First-principles data

a-InGaZnO4 (cooling rate 270 K/ps), nearest metal to an H on metal at an O vacancy holding one H (charge -1; with two electrons trapped on metals)
functional: r²SCAN ΔSCF
remark: not checked against measurements; a learned potential made the glass; most sites may ionize in a larger cell; most sites include a lasting rearrangement of the glass; most sites are probably less stable than at charge +1
scatter (1σ) of the core-level Zn 2p binding-energy shift (over 7 sites where that is Zn): 0.22 eV